| formula | case | functional | remark | result |
|---|---|---|---|---|
| RuCl(CO)2(ads) → Ru(CO)2(ads) + Cl(ads) on Al-terminated RuAl(100) | - | harmonic transition-state theory on optB88-vdW//rev-vdW-DF2 | the same calculation in rev-vdW-DF2 missed its lab check on barriers | log10 of the forward rate constant in s⁻¹ (200 °C) 10.8; log10 of the forward rate constant in s⁻¹ (300 °C) 11.1; log10 of the forward rate constant in s⁻¹ (400 °C) 11.4; log10 of the backward rate constant in s⁻¹ (300 °C, per site at unit coverages) 7.2 |
| elementary step CH2NH2* → CH2* + NH2* on NiSi(111) with mixed Ni/Si termination | - | harmonic transition-state theory on optB88-vdW//rev-vdW-DF2 | the same calculation in rev-vdW-DF2 missed its lab check on barriers | log10 of the forward rate constant in s⁻¹ (200 °C) 3.0; log10 of the forward rate constant in s⁻¹ (300 °C) 4.9; log10 of the forward rate constant in s⁻¹ (400 °C) 6.2; log10 of the backward rate constant in s⁻¹ (300 °C, per site at unit coverages) -3.6 |
| bond scission in SiBr2Cl2* yielding SiBr2Cl* + Cl* on hexagonal MoSi2(10-11) terminated by Si atoms | - | harmonic transition-state theory on optB88-vdW//rev-vdW-DF2 | the same calculation in rev-vdW-DF2 missed its lab check on barriers | log10 of the forward rate constant in s⁻¹ (200 °C) 4.0; log10 of the forward rate constant in s⁻¹ (300 °C) 5.5; log10 of the forward rate constant in s⁻¹ (400 °C) 6.5; log10 of the reaction probability per collision from the gas (300 °C) -6.5 |
| reaction CCO* → CO* + C* on Ir(111) precovered with 3.9 CO per nm² | A = 1.03 nm² | harmonic transition-state theory on RPBE//rev-vdW-DF2 | - | log10 of the forward rate constant in s⁻¹ (200 °C) 5.6; log10 of the forward rate constant in s⁻¹ (300 °C) 6.8; log10 of the forward rate constant in s⁻¹ (400 °C) 7.7; log10 of the backward rate constant in s⁻¹ (300 °C, per site at unit coverages) 2.9 |
| SiClCH2CHCH2* → CH2CHCH2* + SiCl* on Ni-terminated δ-Ni2Si(100) (lattice parameters b < a < c) | - | harmonic transition-state theory on rev-vdW-DF2 | this method missed its lab check on barriers; the surface itself rearranges | log10 of the forward rate constant in s⁻¹ (200 °C) 6.0; log10 of the forward rate constant in s⁻¹ (300 °C) 7.3; log10 of the forward rate constant in s⁻¹ (400 °C) 8.2; log10 of the backward rate constant in s⁻¹ (300 °C, per site at unit coverages) 7.1 |
| surface step CH3CH2CH2CH3(ads) → CH3CH2CH2CH2(ads) + H(ads) on CsCl-structured RuSi(110) with mixed Ru/Si termination | - | harmonic transition-state theory on rev-vdW-DF2 | this method missed its lab check on barriers | log10 of the forward rate constant in s⁻¹ (200 °C) 2.1; log10 of the forward rate constant in s⁻¹ (300 °C) 3.8; log10 of the forward rate constant in s⁻¹ (400 °C) 5.0; log10 of the backward rate constant in s⁻¹ (300 °C, per site at unit coverages) 8.1; log10 of the reaction probability per collision from the gas (300 °C) -8.1 |
| Ta(CH3O)2(NH3)(ads) → Ta(CH3O)(NH3)(ads) + CH3O(ads) on ε-TaN(10-11) (N termination) | - | harmonic transition-state theory on RPBE//rev-vdW-DF2 | - | log10 of the forward rate constant in s⁻¹ (200 °C) 4.6; log10 of the forward rate constant in s⁻¹ (300 °C) 6.2; log10 of the forward rate constant in s⁻¹ (400 °C) 7.3; log10 of the backward rate constant in s⁻¹ (300 °C, per site at unit coverages) 3.8 |
| decomposition of surface-bound Al(CH3)F2 to surface-bound Al(CH3)F and fluorine adatom on Ru(0001) | - | harmonic transition-state theory on rev-vdW-DF2 | this method missed its lab check on barriers | log10 of the forward rate constant in s⁻¹ (200 °C) 3.5; log10 of the forward rate constant in s⁻¹ (300 °C) 5.3; log10 of the forward rate constant in s⁻¹ (400 °C) 6.5; log10 of the backward rate constant in s⁻¹ (300 °C, per site at unit coverages) 10.8; log10 of the reaction probability per collision from the gas (300 °C) -0.2 |
| SiHCl(ads) → SiH(ads) + Cl(ads) on Si-terminated TaSi2(10-12) | - | harmonic transition-state theory on optB88-vdW//rev-vdW-DF2 | the same calculation in rev-vdW-DF2 missed its lab check on barriers | log10 of the forward rate constant in s⁻¹ (200 °C) 6.8; log10 of the forward rate constant in s⁻¹ (300 °C) 7.9; log10 of the forward rate constant in s⁻¹ (400 °C) 8.7; log10 of the backward rate constant in s⁻¹ (300 °C, per site at unit coverages) 4.8 |
| the reaction CH3CH2CH* → CH3CH2C* + H* on Al-terminated Al3Ta(110) | - | harmonic transition-state theory on RPBE//rev-vdW-DF2 | - | log10 of the forward rate constant in s⁻¹ (200 °C) 3.2; log10 of the forward rate constant in s⁻¹ (300 °C) 4.9; log10 of the forward rate constant in s⁻¹ (400 °C) 6.2; log10 of the backward rate constant in s⁻¹ (300 °C, per site at unit coverages) 10.4 |
| reaction MoH2(cyclo[CCHCHCHCH])(Cp)* → MoH2(Cp)* + cyclo[CCHCHCHCH]* on Mo(321) | - | harmonic transition-state theory on RPBE//rev-vdW-DF2 | - | log10 of the forward rate constant in s⁻¹ (200 °C) 10.0; log10 of the forward rate constant in s⁻¹ (300 °C) 10.5; log10 of the forward rate constant in s⁻¹ (400 °C) 10.9; log10 of the backward rate constant in s⁻¹ (300 °C, per site at unit coverages) 3.0 |
| the reaction Al(CH2CHCH2)(CH3)* → Al(CH3)* + CH2CHCH2* on Al/Ir-terminated IrAl(110) | - | harmonic transition-state theory on RPBE//rev-vdW-DF2 | - | log10 of the forward rate constant in s⁻¹ (200 °C) 9.7; log10 of the forward rate constant in s⁻¹ (300 °C) 10.3; log10 of the forward rate constant in s⁻¹ (400 °C) 10.6; log10 of the backward rate constant in s⁻¹ (300 °C, per site at unit coverages) 3.9 |
| reaction Al(MeCp)Cl* → Al(MeCp)* + Cl* on Al/Sc-terminated Al3Sc(111) | - | harmonic transition-state theory on optB88-vdW//rev-vdW-DF2 | the same calculation in rev-vdW-DF2 missed its lab check on barriers | log10 of the forward rate constant in s⁻¹ (200 °C) 11.5; log10 of the forward rate constant in s⁻¹ (300 °C) 11.7; log10 of the forward rate constant in s⁻¹ (400 °C) 11.9; log10 of the backward rate constant in s⁻¹ (300 °C, per site at unit coverages) 10.8 |
| decomposition of surface-bound CH3C(CH)OH to surface-bound CH3C(C)OH and hydrogen adatom on Cu(111) | - | harmonic transition-state theory on optB88-vdW//rev-vdW-DF2 | the same calculation in rev-vdW-DF2 missed its lab check on barriers | log10 of the forward rate constant in s⁻¹ (200 °C) 3.7; log10 of the forward rate constant in s⁻¹ (300 °C) 5.3; log10 of the forward rate constant in s⁻¹ (400 °C) 6.5; log10 of the backward rate constant in s⁻¹ (300 °C, per site at unit coverages) 7.3 |
| the reaction CH3CCH3* → CH3CCH2* + H* on W(110) | - | harmonic transition-state theory on r²SCAN+rVV10//rev-vdW-DF2 | the same calculation in rev-vdW-DF2 missed its lab check on barriers | log10 of the forward rate constant in s⁻¹ (200 °C) 13.0; log10 of the forward rate constant in s⁻¹ (300 °C) 13.1; log10 of the forward rate constant in s⁻¹ (400 °C) 13.1; log10 of the backward rate constant in s⁻¹ (300 °C, per site at unit coverages) 1.1 |
| the reaction CHC* → C2* + H* on Co/Si-terminated CoSi(100) | - | harmonic transition-state theory on RPBE//rev-vdW-DF2 | - | log10 of the forward rate constant in s⁻¹ (200 °C) 2.6; log10 of the forward rate constant in s⁻¹ (300 °C) 4.4; log10 of the forward rate constant in s⁻¹ (400 °C) 5.7; log10 of the backward rate constant in s⁻¹ (300 °C, per site at unit coverages) 9.6 |
| the reaction Rh(EtCp)(chd)* → Rh(cyclo[C(CHCH3)CHCHCHCH])(chd)* + H* on Rh(211) | chd: 1,3-cyclohexadiene | harmonic transition-state theory on r²SCAN+rVV10//rev-vdW-DF2 | the same calculation in rev-vdW-DF2 missed its lab check on barriers; the slab's lower magnetic state isn't used | log10 of the forward rate constant in s⁻¹ (200 °C) 6.8; log10 of the forward rate constant in s⁻¹ (300 °C) 7.9; log10 of the forward rate constant in s⁻¹ (400 °C) 8.7; log10 of the backward rate constant in s⁻¹ (300 °C, per site at unit coverages) -5.5; log10 of the reaction probability per collision from the gas (300 °C) 0.0 |
| SiHBr(ads) → SiBr(ads) + H(ads) on Si-terminated NbSi2(10-12) | - | harmonic transition-state theory on optB88-vdW//rev-vdW-DF2 | the same calculation in rev-vdW-DF2 missed its lab check on barriers | log10 of the forward rate constant in s⁻¹ (200 °C) 13.0; log10 of the forward rate constant in s⁻¹ (300 °C) 13.0; log10 of the forward rate constant in s⁻¹ (400 °C) 13.1; log10 of the backward rate constant in s⁻¹ (300 °C, per site at unit coverages) 9.2 |
| the reaction CH3CH* → CH3* + CH* on Mo/N-terminated β-Mo2N(001) | - | harmonic transition-state theory on RPBE//rev-vdW-DF2 | - | log10 of the forward rate constant in s⁻¹ (200 °C) 6.8; log10 of the forward rate constant in s⁻¹ (300 °C) 7.9; log10 of the forward rate constant in s⁻¹ (400 °C) 8.8; log10 of the backward rate constant in s⁻¹ (300 °C, per site at unit coverages) 2.4 |
| the reaction SiH2I* → SiH2* + I* on Si-terminated C49-TiSi2(021) (axes a < c < b) | - | harmonic transition-state theory on RPBE//rev-vdW-DF2 | - | log10 of the forward rate constant in s⁻¹ (200 °C) 6.3; log10 of the forward rate constant in s⁻¹ (300 °C) 7.4; log10 of the forward rate constant in s⁻¹ (400 °C) 8.2; log10 of the backward rate constant in s⁻¹ (300 °C, per site at unit coverages) 5.0 |
| SiH3SiH* dissociation into SiH3* + SiH* on the silicon-terminated (210) surface of TiSi (b < c < a setting) | - | harmonic transition-state theory on RPBE//rev-vdW-DF2 | - | log10 of the forward rate constant in s⁻¹ (200 °C) 7.4; log10 of the forward rate constant in s⁻¹ (300 °C) 8.3; log10 of the forward rate constant in s⁻¹ (400 °C) 9.0; log10 of the backward rate constant in s⁻¹ (300 °C, per site at unit coverages) 10.2 |
| Al(CH3)* + H* -> Al* + CH4* on CoAl(110) (Al/Co termination) | - | harmonic transition-state theory on r²SCAN+rVV10//rev-vdW-DF2 | the same calculation in rev-vdW-DF2 missed its lab check on barriers; a lower path, on which other bonds change too, may exist; the slab's lower magnetic state isn't used | log10 of the forward rate constant in s⁻¹ (200 °C, per site at unit coverages) -10.4; log10 of the forward rate constant in s⁻¹ (300 °C, per site at unit coverages) -6.4; log10 of the forward rate constant in s⁻¹ (400 °C, per site at unit coverages) -3.6; log10 of the backward rate constant in s⁻¹ (300 °C, per site at unit coverages) 3.5 |
| cleavage of CH2NC* into CH2* and CN* on MnP-type RhSi(011) terminated by Si (axis convention b < a < c) | - | harmonic transition-state theory on RPBE//rev-vdW-DF2 | - | log10 of the forward rate constant in s⁻¹ (200 °C) 1.0; log10 of the forward rate constant in s⁻¹ (300 °C) 3.4; log10 of the forward rate constant in s⁻¹ (400 °C) 5.0; log10 of the backward rate constant in s⁻¹ (300 °C, per site at unit coverages) 0.9 |
| CNH(ads) → CN(ads) + H(ads) on Si-terminated Mo5Si3(110) | - | harmonic transition-state theory on optB88-vdW//rev-vdW-DF2 | the same calculation in rev-vdW-DF2 missed its lab check on barriers | log10 of the forward rate constant in s⁻¹ (200 °C) 6.5; log10 of the forward rate constant in s⁻¹ (300 °C) 7.7; log10 of the forward rate constant in s⁻¹ (400 °C) 8.5; log10 of the backward rate constant in s⁻¹ (300 °C, per site at unit coverages) 2.5 |